Task: estimate the r2SCAN meta-GGA result for a Si substitutional on Zr in ordered Hf0.5Zr0.5O2 [Cmmm].
Answer: Bader charge of the Si atom (defect charge +2) 3.31 e and Bader charge of the Si atom (defect charge 0) 3.26 e

Task: estimate the r2SCAN meta-GGA result for a Si substitutional on B in zinc-blende BP.
Answer: Bader charge of the Si atom (defect charge +1) 2.48 e